Task: estimate the DFT-r2SCAN result for a Zn atom (bonded to 3 O; to 4 O without the defect; 2.53 Å from the defect) at an O vacancy (charge 0; the missing O was bonded to 1 In, 1 Ga and 2 Zn; nearest metals Ga at 1.8 Å, In at 2.3 Å, Zn at 2.5 Å, Zn at 2.5 Å and Zn at 3.2 Å) in InGaZnO4 in the amorphous phase (remark: not checked against measurements; a learned potential made the glass; with the core hole its sign may differ).
Answer: initial-state Zn 1s core-level binding energy shift relative to the Zn average in the defect-free film 0.77 eV and Zn 1s binding energy shift in the initial-state approximation, relative to the same atom without the defect 0.81 eV